Calculated properties

Zn₂SnS₄ (I4̄2m) was studied in DFT (r2SCAN), where its density equals 3.97 g/cm³, its energy above competing phases equals 42 meV/atom and its cohesive energy equals 3.30 eV/atom.